* clean (110) surface of molybdenum, surface Mo atom (bonded to H and 10 Mo, and to C of the adsorbate; 0.1 Å above the adsorbate-free surface's top heavy atom; one of 2 alike) beside reacted SiH2(NEt2)2 (split into C8H21N2Si (on Mo) and H (on Mo)), 0.65 nm⁻² coverage: r2SCAN+rVV10 (remark: other products may be lower) bond length Mo-H 1.99 Å, shortest bond length Mo-Mo 2.68 Å, longest bond length Mo-Mo 3.19 Å, bond length Mo-C (to the adsorbate) 2.46 Å